We ran r2SCAN with the RPA's correction on orthorhombic Ni₅GaAl₂ intermetallic in Cmmm and found that its average vacancy-set energy with RPA correction is 1.13 eV.
We ran RPA on RPBE's orbitals, for r2SCAN's lowest face on D022 VNi3 in I4/mmm and found that its surface formation energy calculated within the random-phase approximation (RPA) is 2.61 J/m².
We ran r2SCAN on the (100) surface plane of cubic Th₃Ni₃As₄ (thorium nickel arsenide) in I-43d (spin-restricted) (remark: may be polar) and found that its surface energy is 1.54 J/m².
We ran r2SCAN on hexagonal BaPb₃O₄ (barium lead oxide) in P-62c and found that its magnetic moment per atom is 0.00 μB per atom.
When orthorhombic Y₄BiS₂ (yttrium bismuth sulfide) in Cmcm is calculated with r2SCAN+rVV10, the formation energy from the elements is -1.66 eV/atom.
We ran HSE06 on monoclinic Nb₂O₁₃Se₄ in Pc and found that its calculated lowest direct bandgap is 3.71 eV and its calculated band gap with SOC is 3.68 eV.
When rhombohedral Sr₅Cr₅O₁₄ (strontium chromium oxide) in R-3m is calculated with r2SCAN, the ρ is 5.10 g/cm³, the decomposition energy (negative if stable) is 9 meV per atom, the cohesive energy Ec is 5.47 eV/atom and the density of states at the Fermi energy is 0.41 per eV per atom.
When monoclinic Li₃FeCr₂O₆ (lithium iron chromium oxide) in C2/m is calculated with r2SCAN, the ρ is 4.36 g/cm³, the decomposition energy (negative if stable) is 9 meV per atom and the cohesive energy Ec is 5.03 eV/atom.
When hexagonal Ba₃AgN (barium silver nitride) in P6₃/mmc is calculated with r2SCAN, the ρ is 5.10 g/cm³, the decomposition energy (negative if stable) is 57 meV per atom, the cohesive energy Ec is 3.16 eV/atom and the density of states at the Fermi energy is 0.70 per eV per atom.
When the (010) surface plane of orthorhombic CaNiAl₄ intermetallic in Cmcm (spin-restricted) is calculated with r2SCAN, the work function φ is 4.07 eV.
When tetragonal Y₂CuAl₈ intermetallic in P4/mmm is calculated with r2SCAN, the average volume per atom is 18.2 Å3/atom.
We ran r2SCAN on a hexagonal Zr₅Sb₃O(0001) slab in P6₃/mcm (remark: perhaps lowered by a distortion) and found that its surface energy is 0.97 J/m².
We ran r2SCAN+rVV10 on a neutral vacancy on the Te sublattice in rhombohedral DyBiTe₃ (dysprosium bismuth telluride) in R3m (remark: 4f moments left out) and found that its net moment change per monovacancy (ΔM_vac) is 0.00 μB.
We ran r2SCAN on tetragonal Ag₃CuGa₂₀S₃₂ (silver copper gallium sulfide) in I-42m and found that its ion-clamped dielectric constant (r²SCAN) is 5.70.
We ran HSE06, as a correction to r2SCAN on an ilmenite-type cadmium metastannate(0001) slab and found that its HSE06 electron affinity is 4.27 eV and its ionisation energy (IE) of the most stable crystal face calculated with HSE06 is 7.11 eV.
We ran G₀W₀@HSE06 on orthorhombic Ga₅As₃Te₃ in Pmm2 (start: HSE06) and found that its minimum direct energy gap Eg from HSE06-based G₀W₀ is 0.66 eV and its excess of the smallest direct quasiparticle bandgap over the fundamental one in one-shot GW from HSE06 is 0.00 eV.